Calculated properties

Compound	Case	Method	Remark	Infrared intensity I_⊥ (per cell, field perpendicular to the surface plane) [km/mol]
(101) surface of α-cristobalite SiO₂ with 4.9 Q³ silanols/nm²	band of the rock of CH3 bonded to Al (mixed with the motion of the slab's own bonds; 2 modes per cell) at the reacting site after the step O-SiMe3* + AlMe2(OiPr) → O-AlMe(OiPr)* + SiMe4 (earlier: SiMe3(NMe2) binds at O-H and loses NMe2 as HNMe2), computational cell 1.6 nm² in area	r²SCAN+rVV10	not checked against measurements; the product may have lower forms; less sure, as it couples to atoms that were held	24